DFT results

r2SCAN gives BaNbVO6 [P3] a modulus of the niobium nuclear quadrupole coupling e²Qq/h of 43.3 MHz, a frequency of the uppermost Nb NQR line of 7.21 MHz, a V_zz(V) of 1.06 ×10²¹ V/m², a V quadrupolar asymmetry parameter η_Q of 0.00, a modulus of the vanadium nuclear quadrupole coupling e²Qq/h of 1.33 MHz and a frequency of the uppermost V NQR line of 0.285 MHz.